With HSE06@PBE, we obtain for In4GaAlN6 (Cm) (-2.4% uniaxial strain along [100]) a theoretical band-gap energy of 1.6 eV.
With PBEsol, we obtain for hexagonal CuSe (+1% uniaxial strain along [0001]) a theoretical band-gap energy of 0.0 eV.
With MACE-MPA-0+D3(BJ) (machine-learned potential), we obtain for AuP2SbSe6 (C2) a formation energy per atom of -0.1 eV atom⁻¹.
Calculations on TiCoPtCu (Pmmm) with PBEsol yield an average band velocity magnitude at EF of 3.511 10⁵ m/s.
Calculations on Nd2O2Sb (I4/mmm) (-1% biaxial strain in the (110) plane) with PBE yield a lattice strain perpendicular to the (110) planes of 0.458 %.
Calculations on ordered Ga0.5Al0.5N (P3m1) with GW (G0W0 from PBE) yield a theoretical min. direct gap of 4.080 eV.
Calculations on Bi3S6Sb (R-3m) with PBE+D3(BJ) yield a min. optical phonon freq. at Γ (imag. as negative) of 45.63 1/cm.
Calculations on SSe5 (P1) (+2% uniaxial strain along [001]) with r2SCAN+D3(BJ) yield an average lateral strain of -0.551 %.